Computed values

* CoVAs in F4̄3m: r²SCAN density 7.35 g/cm³, cohesive energy 4.46 eV/atom, states at Fermi level 0.798 per eV per atom
* CdBaSe₂ in Pnma: r2SCAN+rVV10 density 5.73 g/cm³, energy above competing phases 22 meV/atom, cohesive energy 3.80 eV/atom